Relaxed structures from a DFT study of interstitial Mn at the 90° Shockley partial in Si (Fd-3m)

They can include metastable forms and reference structures, such as a clean host or a free molecule. Learned potentials proposed many of the starting structures, and made any amorphous part.

The defect in the dipole's cell (MnSi576, charge +1, net moment 4 μB), relaxed in r2SCAN:
577
Lattice="18.8602 -18.9094 0.0129 21.0645 18.9094 -0.0214 0 0 15.3992" pbc="T T T"
Si 19.641 -16.149 0.016
Si 21.829 -15.349 0.018
Si 15.072 -12.994 0.013
Si 21.737 -12.992 0.014
Si 17.294 -12.201 0.016
Si 23.923 -12.165 0.013
Si 10.549 -9.864 0.016
Si 17.262 -9.837 0.013
Si 23.895 -9.824 0.01
Si 19.487 -9.054 0.012
Si 19.516 -6.694 0.013
Si 26.11 -6.71 0.003
Si 28.337 -5.996 0.025
Si 8.26 -5.883 0.01
Si 15.07 -5.897 0.006
Si 21.744 -5.907 0.011
Si 28.358 -3.654 0.043
Si 15.168 -3.531 0.006
Si 21.844 -3.549 0.012
Si 3.681 -2.757 0.018
Si 17.442 -2.757 0.008
Si 24.079 -2.765 0.005
Si 17.736 -0.408 0.017
Si 1.083 0.397 0.026
Si 19.974 0.399 0.003
Si 20.257 2.748 0.011
Si 34.017 2.713 0.008
Si 7.339 2.789 0.002
Si 13.744 2.893 0.018
Si 29.335 3.426 0.041
Si 22.506 3.547 0.012
Si 15.953 3.603 0.009
Si 36.228 3.552 0.001
Si 29.361 5.828 0.019
Si 16.016 5.938 0.01
Si 22.616 5.905 0.008
Si 31.609 6.643 -0.003
Si 18.226 6.709 0.005
Si 24.86 6.682 0.012
Si 24.893 9.048 0.005
Si 11.645 9.058 -0.01
Si 18.249 9.055 0.004
Si 13.85 9.82 0.023
Si 20.457 9.849 -0.001
Si 27.129 9.828 0.014
Si 20.424 12.204 -0.006
Si 27.104 12.204 0
Si 16.024 12.936 -0.014
Si 22.632 12.995 -0.006
Si 22.537 15.353 -0.01
Si 18.107 16.133 -0.014
Si 30.615 -2.891 0.131
Si 3.348 -0.399 0.079
Si 7.629 0.427 0.071
Si 13.831 12.154 0.052
Si 13.348 0.611 0.265
Si 31.146 -0.597 0.632
Si 11.134 0.615 1.256
Si 33.361 -0.605 1.662
Si 11.72 -3.425 1.806
Si 10.578 2.866 1.761
Si 16.326 -16.144 1.938
Si 18.527 -15.343 1.942
Si 18.424 -12.987 1.938
Si 25.023 -12.961 1.924
Si 13.899 -12.253 1.937
Si 20.631 -12.198 1.937
Si 13.893 -9.861 1.93
Si 20.596 -9.843 1.934
Si 27.186 -9.824 1.91
Si 16.133 -9.062 1.94
Si 29.406 -9.108 1.928
Si 9.432 -9.04 1.942
Si 22.805 -9.045 1.937
Si 29.407 -6.788 1.948
Si 16.166 -6.686 1.942
Si 22.829 -6.695 1.936
Si 9.436 -6.636 1.93
Si 18.413 -5.909 1.94
Si 25.046 -5.917 1.933
Si 11.688 -5.824 1.869
Si 25.127 -3.565 1.932
Si 4.835 -3.535 1.947
Si 18.516 -3.545 1.944
Si 33.749 -2.899 1.917
Si 20.767 -2.753 1.936
Si 14.057 -2.702 1.91
Si 21.029 -0.401 1.929
Si 23.293 0.397 1.889
Si 37.714 0.406 1.908
Si 23.614 2.745 1.927
Si 4.075 2.76 1.933
Si 16.966 2.754 1.939
Si 32.74 3.391 1.928
Si 19.191 3.546 1.938
Si 25.905 3.501 1.928
Si 6.226 3.606 1.905
Si 12.712 3.727 1.923
Si 32.722 5.806 1.919
Si 19.297 5.901 1.931
Si 25.986 5.876 1.929
Si 12.735 6.034 1.932
Si 14.95 6.735 1.935
Si 21.52 6.698 1.931
Si 8.342 6.763 1.863
Si 28.268 9.03 1.937
Si 14.956 9.062 1.943
Si 21.556 9.058 1.927
Si 17.154 9.845 1.928
Si 23.78 9.848 1.927
Si 17.121 12.188 1.924
Si 23.756 12.212 1.923
Si 19.312 12.987 1.92
Si 25.98 13.009 1.925
Si 19.214 15.337 1.91
Si 21.399 16.143 1.913
Si 21.084 18.502 1.922
Si 31.595 -6.011 2.012
Si 27.339 -2.778 1.982
Si 7.058 -2.706 1.956
Si 14.528 -0.374 2.012
Si 27.533 -0.384 2.016
Si 4.479 0.413 1.999
Si 16.746 0.4 1.965
Si 30.391 2.653 2.026
Si 28.25 6.63 1.959
Si 31.572 -3.682 2.096
Si 6.792 -0.34 2.107
Si 29.794 0.35 2.326
Si 11.234 -0.343 3.464
Si 34.266 0.347 3.677
Si 9.468 3.681 3.696
Si 26.088 -9.074 3.842
Si 12.777 -9.03 3.847
Si 12.792 -6.631 3.825
Si 10.659 -2.649 3.755
Si 24.265 -0.408 3.847
Si 36.576 -0.417 3.775
Si 1.104 0.405 3.843
Si 33.991 2.71 3.826
Si 13.685 2.78 3.829
Si 36.215 3.535 3.833
Si 9.45 6.005 3.765
Si 18.239 9.036 3.849
Si 24.91 9.064 3.848
Si 20.416 12.193 3.846
Si 27.147 12.253 3.845
Si 22.622 12.985 3.845
Si 22.521 15.341 3.837
Si 18.11 16.145 3.83
Si 19.648 -16.146 3.867
Si 21.833 -15.343 3.87
Si 15.066 -13.008 3.857
Si 21.734 -12.993 3.863
Si 17.29 -12.213 3.861
Si 23.926 -12.196 3.859
Si 10.548 -9.868 3.862
Si 23.889 -9.854 3.858
Si 17.263 -9.848 3.859
Si 19.488 -9.062 3.86
Si 19.519 -6.702 3.859
Si 26.089 -6.747 3.856
Si 28.303 -6.044 3.858
Si 15.054 -5.87 3.865
Si 21.743 -5.908 3.86
Si 8.323 -5.803 3.864
Si 28.334 -3.736 3.872
Si 21.844 -3.553 3.858
Si 34.817 -3.612 3.873
Si 15.127 -3.493 3.872
Si 8.311 -3.388 3.854
Si 3.656 -2.767 3.862
Si 24.071 -2.763 3.86
Si 17.42 -2.744 3.871
Si 3.335 -0.406 3.869
Si 17.716 -0.394 3.929
Si 13.43 0.424 3.904
Si 19.984 0.398 3.886
Si 26.466 0.41 3.89
Si 20.268 2.749 3.861
Si 26.984 2.727 3.892
Si 7.294 2.891 3.857
Si 22.519 3.544 3.854
Si 15.902 3.551 3.859
Si 29.358 5.826 3.913
Si 15.994 5.902 3.859
Si 22.627 5.907 3.852
Si 31.61 6.637 3.854
Si 18.208 6.687 3.854
Si 24.873 6.689 3.85
Si 11.643 6.768 3.853
Si 11.64 9.088 3.861
Si 13.857 9.814 3.872
Si 20.446 9.838 3.852
Si 27.15 9.861 3.854
Si 13.844 12.138 3.902
Si 16.022 12.954 3.856
Si 30.463 -2.869 4.025
Si 29.328 3.425 3.98
Si 7.703 0.601 4.123
Si 29.904 -0.622 4.526
Si 9.906 0.606 5.125
Si 27.704 -0.615 5.566
Si 10.445 2.849 5.629
Si 11.71 -3.434 5.74
Si 33.428 -0.431 5.7
Si 37.699 0.397 5.7
Si 8.356 6.745 5.715
Si 21.104 18.509 5.739
Si 16.302 -16.154 5.784
Si 18.51 -15.356 5.791
Si 18.414 -12.997 5.789
Si 25.022 -12.946 5.797
Si 13.943 -12.204 5.782
Si 20.623 -12.208 5.789
Si 20.587 -9.853 5.788
Si 13.916 -9.829 5.77
Si 27.194 -9.832 5.762
Si 22.795 -9.062 5.782
Si 29.399 -9.068 5.794
Si 9.43 -9.045 5.789
Si 16.152 -9.047 5.782
Si 16.181 -6.68 5.78
Si 22.815 -6.716 5.786
Si 29.398 -6.745 5.803
Si 9.434 -6.644 5.785
Si 31.604 -6.008 5.835
Si 18.425 -5.906 5.784
Si 25.025 -5.946 5.781
Si 11.682 -5.831 5.764
Si 4.819 -3.552 5.779
Si 25.087 -3.611 5.787
Si 18.531 -3.548 5.784
Si 27.295 -2.898 5.775
Si 20.781 -2.752 5.786
Si 33.708 -2.794 5.776
Si 7.027 -2.709 5.77
Si 14.018 -2.696 5.821
Si 21.053 -0.402 5.803
Si 4.317 0.407 5.821
Si 23.288 0.408 5.796
Si 16.953 2.748 5.788
Si 4.079 2.771 5.782
Si 23.596 2.757 5.789
Si 19.188 3.539 5.783
Si 25.868 3.54 5.798
Si 32.862 3.513 5.783
Si 6.235 3.628 5.801
Si 12.658 3.58 5.755
Si 12.704 5.925 5.763
Si 19.295 5.898 5.78
Si 25.97 5.904 5.787
Si 32.787 5.886 5.773
Si 14.916 6.691 5.782
Si 21.522 6.689 5.778
Si 28.228 6.668 5.808
Si 14.94 9.03 5.792
Si 21.556 9.049 5.775
Si 28.259 9.053 5.785
Si 17.146 9.814 5.774
Si 23.78 9.836 5.774
Si 17.124 12.156 5.767
Si 23.751 12.2 5.768
Si 19.308 12.987 5.767
Si 25.972 12.993 5.769
Si 19.218 15.344 5.759
Si 21.405 16.147 5.762
Si 31.587 -3.687 5.887
Si 6.526 -0.375 5.883
Si 16.587 0.407 5.853
Si 30.64 2.683 5.884
Si 14.265 -0.335 5.951
Si 31.248 0.376 6.141
Si 9.813 -0.374 7.31
Si 10.408 -2.682 7.597
Si 26.771 0.337 7.569
Si 34.522 0.374 7.594
Si 9.464 3.673 7.588
Si 9.441 5.995 7.642
Si 19.641 -16.15 7.717
Si 21.829 -15.349 7.718
Si 15.074 -12.994 7.713
Si 21.738 -12.992 7.714
Si 17.295 -12.201 7.716
Si 23.923 -12.163 7.713
Si 10.551 -9.861 7.715
Si 17.263 -9.836 7.713
Si 23.898 -9.822 7.71
Si 12.787 -9.05 7.697
Si 19.489 -9.052 7.713
Si 26.106 -9.042 7.687
Si 12.815 -6.665 7.675
Si 19.519 -6.692 7.714
Si 26.128 -6.702 7.703
Si 8.26 -5.883 7.709
Si 15.071 -5.895 7.707
Si 21.747 -5.902 7.712
Si 28.339 -5.935 7.723
Si 28.387 -3.59 7.733
Si 34.819 -3.637 7.672
Si 8.185 -3.51 7.698
Si 15.169 -3.53 7.707
Si 21.853 -3.543 7.715
Si 3.68 -2.758 7.718
Si 17.444 -2.756 7.71
Si 24.088 -2.752 7.709
Si 17.739 -0.407 7.721
Si 24.451 -0.41 7.654
Si 36.729 -0.411 7.657
Si 1.081 0.397 7.728
Si 19.977 0.399 7.71
Si 20.259 2.748 7.712
Si 27.027 2.699 7.676
Si 34.021 2.708 7.708
Si 7.339 2.789 7.701
Si 13.743 2.893 7.718
Si 29.334 3.441 7.739
Si 22.508 3.546 7.715
Si 15.953 3.604 7.709
Si 36.229 3.551 7.701
Si 29.364 5.837 7.717
Si 16.016 5.939 7.709
Si 22.617 5.904 7.709
Si 31.611 6.648 7.697
Si 11.646 6.735 7.682
Si 18.226 6.71 7.705
Si 24.86 6.684 7.713
Si 24.892 9.05 7.706
Si 11.645 9.057 7.688
Si 18.249 9.056 7.703
Si 13.852 9.814 7.717
Si 20.456 9.849 7.699
Si 27.129 9.829 7.713
Si 13.835 12.143 7.742
Si 20.423 12.204 7.694
Si 27.104 12.205 7.7
Si 16.025 12.938 7.682
Si 22.631 12.995 7.694
Si 22.536 15.354 7.69
Si 18.112 16.134 7.681
Si 30.601 -2.861 7.838
Si 3.347 -0.399 7.779
Si 7.628 0.426 7.772
Si 13.348 0.611 7.965
Si 31.152 -0.615 8.305
Si 11.134 0.615 8.956
Si 33.339 -0.609 9.345
Si 11.72 -3.424 9.506
Si 10.578 2.866 9.46
Si 16.325 -16.145 9.639
Si 18.526 -15.344 9.642
Si 18.424 -12.988 9.638
Si 25.023 -12.962 9.623
Si 13.9 -12.251 9.636
Si 20.631 -12.198 9.637
Si 13.895 -9.859 9.629
Si 20.598 -9.842 9.634
Si 27.187 -9.824 9.607
Si 16.135 -9.061 9.64
Si 29.405 -9.104 9.623
Si 9.432 -9.039 9.642
Si 22.807 -9.042 9.636
Si 29.405 -6.786 9.626
Si 16.168 -6.685 9.643
Si 22.836 -6.692 9.635
Si 9.436 -6.635 9.63
Si 18.415 -5.906 9.64
Si 25.051 -5.909 9.627
Si 11.688 -5.823 9.569
Si 25.148 -3.556 9.633
Si 4.833 -3.535 9.647
Si 18.521 -3.543 9.645
Si 33.762 -2.897 9.612
Si 20.774 -2.751 9.637
Si 14.057 -2.701 9.61
Si 21.054 -0.4 9.626
Si 27.622 -0.418 9.607
Si 23.33 0.391 9.584
Si 37.709 0.404 9.611
Si 23.623 2.742 9.626
Si 4.075 2.759 9.633
Si 16.966 2.756 9.639
Si 32.74 3.394 9.624
Si 19.192 3.547 9.638
Si 25.914 3.497 9.621
Si 6.226 3.606 9.605
Si 12.711 3.728 9.623
Si 32.725 5.807 9.617
Si 19.297 5.902 9.631
Si 25.989 5.873 9.625
Si 12.735 6.035 9.63
Si 14.95 6.735 9.634
Si 21.52 6.698 9.632
Si 8.341 6.763 9.562
Si 28.268 9.031 9.637
Si 14.956 9.062 9.642
Si 21.556 9.058 9.627
Si 17.154 9.845 9.628
Si 23.78 9.847 9.628
Si 17.12 12.188 9.622
Si 23.756 12.212 9.623
Si 19.311 12.988 9.62
Si 25.979 13.008 9.626
Si 19.213 15.338 9.61
Si 21.398 16.143 9.613
Si 21.08 18.501 9.624
Si 31.601 -6.035 9.701
Si 31.602 -3.717 9.748
Si 27.363 -2.778 9.66
Si 7.057 -2.707 9.656
Si 14.528 -0.373 9.712
Si 4.477 0.413 9.7
Si 16.745 0.402 9.666
Si 30.394 2.661 9.716
Si 28.251 6.632 9.657
Si 6.791 -0.34 9.807
Si 29.838 0.354 9.941
Si 11.233 -0.343 11.163
Si 34.246 0.336 11.364
Si 9.468 3.681 11.395
Si 26.089 -9.073 11.539
Si 12.777 -9.03 11.546
Si 26.094 -6.745 11.549
Si 12.793 -6.631 11.525
Si 28.31 -6.046 11.544
Si 28.358 -3.74 11.548
Si 10.659 -2.649 11.454
Si 24.312 -0.405 11.548
Si 36.562 -0.419 11.479
Si 1.1 0.405 11.545
Si 26.529 0.395 11.508
Si 33.987 2.703 11.522
Si 13.685 2.781 11.529
Si 36.211 3.532 11.533
Si 9.45 6.005 11.464
Si 24.875 6.684 11.548
Si 18.238 9.037 11.549
Si 24.911 9.06 11.547
Si 20.414 12.194 11.546
Si 27.147 12.252 11.546
Si 22.621 12.985 11.545
Si 22.519 15.341 11.539
Si 18.11 16.145 11.533
Si 19.647 -16.146 11.567
Si 21.833 -15.343 11.569
Si 15.065 -13.01 11.556
Si 21.734 -12.992 11.562
Si 17.289 -12.213 11.56
Si 23.926 -12.196 11.558
Si 10.549 -9.868 11.562
Si 23.89 -9.853 11.556
Si 17.263 -9.848 11.559
Si 19.489 -9.061 11.559
Si 19.522 -6.7 11.559
Si 15.055 -5.87 11.565
Si 21.747 -5.904 11.558
Si 8.323 -5.804 11.563
Si 34.821 -3.615 11.568
Si 15.127 -3.493 11.571
Si 21.854 -3.549 11.559
Si 8.31 -3.389 11.554
Si 3.655 -2.767 11.563
Si 24.084 -2.757 11.553
Si 17.421 -2.743 11.569
Si 3.333 -0.407 11.57
Si 17.722 -0.394 11.626
Si 13.429 0.424 11.603
Si 19.993 0.397 11.579
Si 20.271 2.749 11.559
Si 26.991 2.719 11.585
Si 7.294 2.891 11.556
Si 22.522 3.542 11.55
Si 15.901 3.553 11.559
Si 29.359 5.825 11.611
Si 15.993 5.904 11.56
Si 22.629 5.905 11.551
Si 31.61 6.637 11.551
Si 18.208 6.688 11.554
Si 11.642 6.769 11.552
Si 11.64 9.088 11.556
Si 13.858 9.809 11.574
Si 20.445 9.838 11.552
Si 27.151 9.86 11.554
Si 13.847 12.131 11.598
Si 16.023 12.952 11.556
Si 30.502 -2.902 11.667
Si 29.327 3.426 11.668
Si 7.703 0.601 11.823
Si 29.986 -0.645 12.088
Si 9.906 0.606 12.824
Si 27.836 -0.634 13.133
Si 10.445 2.85 13.328
Si 11.71 -3.435 13.439
Si 27.318 -2.901 13.45
Si 33.421 -0.438 13.406
Si 37.691 0.395 13.401
Si 8.356 6.744 13.414
Si 21.099 18.509 13.441
Si 16.3 -16.154 13.483
Si 18.509 -15.356 13.49
Si 18.413 -12.997 13.489
Si 25.022 -12.946 13.496
Si 13.94 -12.208 13.481
Si 20.623 -12.208 13.488
Si 20.588 -9.852 13.487
Si 13.914 -9.831 13.469
Si 27.193 -9.833 13.458
Si 22.797 -9.06 13.48
Si 29.4 -9.075 13.493
Si 9.43 -9.047 13.488
Si 16.15 -9.049 13.481
Si 29.404 -6.751 13.487
Si 16.18 -6.682 13.479
Si 22.818 -6.713 13.484
Si 9.434 -6.645 13.485
Si 31.608 -6.014 13.534
Si 18.425 -5.907 13.482
Si 25.031 -5.941 13.474
Si 11.681 -5.832 13.463
Si 4.819 -3.552 13.479
Si 25.1 -3.603 13.484
Si 18.531 -3.548 13.482
Si 20.781 -2.752 13.482
Si 33.712 -2.798 13.476
Si 7.027 -2.709 13.47
Si 14.018 -2.696 13.519
Si 21.059 -0.402 13.498
Si 4.318 0.407 13.52
Si 16.588 0.407 13.549
Si 23.295 0.408 13.481
Si 16.954 2.748 13.487
Si 4.079 2.771 13.482
Si 23.598 2.756 13.488
Si 19.188 3.539 13.48
Si 25.871 3.531 13.489
Si 32.856 3.505 13.479
Si 6.236 3.628 13.5
Si 12.658 3.581 13.455
Si 12.703 5.926 13.462
Si 19.295 5.898 13.479
Si 25.972 5.897 13.487
Si 32.782 5.88 13.472
Si 14.915 6.692 13.485
Si 21.522 6.689 13.476
Si 28.229 6.664 13.507
Si 14.939 9.032 13.497
Si 21.556 9.049 13.474
Si 28.259 9.05 13.486
Si 17.145 9.814 13.475
Si 23.781 9.834 13.473
Si 17.123 12.156 13.468
Si 23.751 12.199 13.467
Si 19.307 12.987 13.469
Si 25.972 12.993 13.469
Si 19.216 15.344 13.461
Si 21.404 16.147 13.464
Si 31.589 -3.693 13.557
Si 6.526 -0.375 13.583
Si 14.265 -0.335 13.649
Si 30.63 2.675 13.576
Si 31.217 0.358 13.814
Si 9.813 -0.374 15.01
Si 10.409 -2.682 15.296
Mn 28.652 -1.103 15.347
Si 26.674 0.358 15.32
Si 34.513 0.38 15.29
Si 9.464 3.673 15.288
Si 9.441 5.996 15.341
Si 12.785 -9.053 15.396
Si 26.105 -9.05 15.386
Si 12.814 -6.667 15.374
Si 34.813 -3.639 15.376
Si 8.185 -3.51 15.397
Si 24.4 -0.422 15.368
Si 36.723 -0.413 15.362
Si 27.019 2.704 15.384
Si 11.646 6.735 15.383
